Crystal	Space group	Method	Result
Mn3Rh4Ge	I4/mmm	r2SCAN	mean Bader charge on manganese atoms 0.84 e; mean Bader charge on rhodium atoms -0.72 e; mean Bader charge on germanium atoms 0.35 e
Ag3Au8Al2	P2/m, no. 10	r2SCAN	mean Bader charge on silver atoms 0.21 e; mean Bader charge on gold atoms -0.60 e; mean Bader charge on aluminum atoms 2.08 e
TiSnF6	P2/c, no. 13	r2SCAN+rVV10	mean Bader charge on titanium atoms 2.54 e; mean Bader charge on tin atoms 1.69 e; mean Bader charge on fluorine atoms -0.71 e
Na3Sr2MoO6	C2/m, no. 12	r2SCAN+U	mean Bader charge on sodium atoms 0.87 e; mean Bader charge on strontium atoms 1.55 e; mean Bader charge on molybdenum atoms 2.58 e; mean Bader charge on oxygen atoms -1.38 e
KSbO3-type KBiO3	-	r2SCAN	mean Bader charge on potassium atoms 0.87 e; mean Bader charge on bismuth atoms 2.58 e; mean Bader charge on oxygen atoms -1.15 e
YAgAu2Zn2	P-3m1, no. 164	r2SCAN	mean Bader charge on yttrium atoms 1.85 e; mean Bader charge on silver atoms -0.11 e; mean Bader charge on gold atoms -1.17 e; mean Bader charge on zinc atoms 0.30 e
Ba6Ru2ON6	R-3, no. 148	r2SCAN	mean Bader charge on barium atoms 1.37 e; mean Bader charge on ruthenium atoms 0.79 e; mean Bader charge on oxygen atoms -1.44 e; mean Bader charge on nitrogen atoms -1.38 e
BaCa2MgSi2O8	P-3, no. 147	r2SCAN	mean Bader charge on barium atoms 1.61 e; mean Bader charge on calcium atoms 1.61 e; mean Bader charge on magnesium atoms 1.77 e; mean Bader charge on silicon atoms 3.29 e; mean Bader charge on oxygen atoms -1.65 e
CaAgAu2Zn4	R-3m, no. 166	r2SCAN	mean Bader charge on calcium atoms 1.44 e; mean Bader charge on silver atoms -0.26 e; mean Bader charge on gold atoms -1.05 e; mean Bader charge on zinc atoms 0.23 e
C6H11Cl3O2	P21	r2SCAN+rVV10	mean Bader charge on carbon atoms 0.23 e; mean Bader charge on hydrogen atoms 0.17 e; mean Bader charge on oxygen atoms -1.19 e; mean Bader charge on chlorine atoms -0.29 e
CsCuIBr6	P1, no. 1	r2SCAN+rVV10	mean Bader charge on cesium atoms 0.86 e; mean Bader charge on copper atoms 0.79 e; mean Bader charge on iodine atoms 0.76 e; mean Bader charge on bromine atoms -0.40 e
BiMn2O6	P-31m, no. 162	r2SCAN+U	mean Bader charge on bismuth atoms 2.39 e; mean Bader charge on manganese atoms 2.02 e; mean Bader charge on oxygen atoms -1.07 e
CaZrSb	I4/mmm, no. 139	r2SCAN+rVV10	mean Bader charge on calcium atoms 1.35 e; mean Bader charge on zirconium atoms 0.59 e; mean Bader charge on antimony atoms -1.94 e
NaAgMoO4	Pnma, no. 62	r2SCAN	mean Bader charge on sodium atoms 0.90 e; mean Bader charge on silver atoms 0.70 e; mean Bader charge on molybdenum atoms 2.67 e; mean Bader charge on oxygen atoms -1.07 e
Ba3SrI8	I4/mmm	r2SCAN+rVV10	mean Bader charge on barium atoms 1.53 e; mean Bader charge on strontium atoms 1.60 e; mean Bader charge on iodine atoms -0.77 e
RbAg3TiSe4	P-43m, no. 215	r2SCAN+rVV10	mean Bader charge on rubidium atoms 0.83 e; mean Bader charge on silver atoms 0.29 e; mean Bader charge on titanium atoms 1.65 e; mean Bader charge on selenium atoms -0.84 e
HgCd7Te8	F-43m	r2SCAN+rVV10	mean Bader charge on mercury atoms 0.19 e; mean Bader charge on cadmium atoms 0.61 e; mean Bader charge on tellurium atoms -0.55 e
Pr2(C2O4)3·6H2O	P21/c, no. 14	r2SCAN+rVV10	mean Bader charge on praseodymium atoms 2.37 e; mean Bader charge on hydrogen atoms 0.64 e; mean Bader charge on carbon atoms 1.75 e; mean Bader charge on oxygen atoms -1.27 e
Na3MoO4Cl	P4/nmm	r2SCAN	mean Bader charge on sodium atoms 0.89 e; mean Bader charge on molybdenum atoms 2.70 e; mean Bader charge on oxygen atoms -1.13 e; mean Bader charge on chlorine atoms -0.86 e
Sc2Mo4Ga3C3	C2/c, no. 15	r2SCAN	mean Bader charge on scandium atoms 1.59 e; mean Bader charge on molybdenum atoms 0.84 e; mean Bader charge on gallium atoms -0.58 e; mean Bader charge on carbon atoms -1.60 e
Li2ZnI4	Pnma, no. 62	r2SCAN+rVV10	mean Bader charge on lithium atoms 0.91 e; mean Bader charge on zinc atoms 0.82 e; mean Bader charge on iodine atoms -0.66 e
Hf2RuGa2	P4/mbm	r2SCAN	mean Bader charge on hafnium atoms 1.52 e; mean Bader charge on ruthenium atoms -1.06 e; mean Bader charge on gallium atoms -1.00 e
MnPuO4(OH)2	Cm	r2SCAN+U	mean Bader charge on manganese atoms 1.91 e; mean Bader charge on plutonium atoms 2.84 e; mean Bader charge on oxygen atoms -1.00 e; mean Bader charge on hydrogen atoms 0.64 e
Mn	C2/m, no. 12	r2SCAN	mean Bader charge on manganese atoms 0.00 e